r²SCAN gives TaVW3 in Cmcm an EFG V_zz (Ta) of -3.37 ×10²¹ V/m², an EFG asymmetry parameter η at the Ta site of 0.80, a magnitude of the Ta quadrupole coupling constant of 258 MHz, a highest pure quadrupole resonance frequency of tantalum of 51.6 MHz, an EFG V_zz (V) of -0.74 ×10²¹ V/m² and an EFG asymmetry parameter η at the V site of 0.18.
r²SCAN gives Au3Zn in Cmce a partial DOS of Au 5d states at E_F per eV and Au atom of 0.053 and a partial DOS of Zn 3d states at E_F per eV and Zn atom of 0.003.
r²SCAN predicts that Tm5Mg24 in I-43m (remark: metallic, and in good metals electrons carry most of the heat) has a B/G of 1.77, a v_l of 4.69 km s⁻¹, a transverse acoustic velocity of 2.66 km s⁻¹, an average speed of sound of 2.96 km s⁻¹, a θ_Debye of 306 K and a κ_L,min of 0.67 W/m·K.
HSE predicts that Tl5Br4F in I4/mmm has a calculated band gap E_g of 2.5 eV.
r²SCAN predicts that LiSnS2 in R-3m has a ratio of absorption cross-section to particle volume for a small sphere suspended in water at wavelengths of 400 to 700 nm of 3.5 μm²/μm³ and a ratio of absorption cross-section to particle volume for a small sphere suspended in water at wavelengths of 700 to 1350 nm of 13 μm²/μm³.
r²SCAN gives Cr4GaC2S in P-6m2 a formation energy from the elements of -0.3 eV/atom.
r²SCAN predicts that Mg3In2Al in Cmmm has a real part ε_1 of the complex permittivity for 633 nm light of -32 and an imaginary part of the relative permittivity at 633 nm of 35.
r²SCAN+rVV10 predicts that Rb3FeS3 in P21/c has a bandgap pressure coefficient α_P of -3.9 meV/GPa, a calculated bandgap volume deformation potential α_V of 0.08 eV, a calculated dE_g^dir/d ln V of 0.09 eV, a log-log slope of magnetic moment versus volume of 0.09 and a bulk modulus −V(∂P/∂V) of 20.4 GPa.